DFT results

formula, symmetry, system, method, theoretical max. energy gap near E_F [eV], theoretical E_LUMO − E_HOMO [eV]
MgAl4O7, C2/c, "Ga substituting for Al (site 2 of 2), 1 in 16", LDA, 4.124, 4.124
Zn4S3Te, P-4m2, -, HSE06, 2.076, 2.076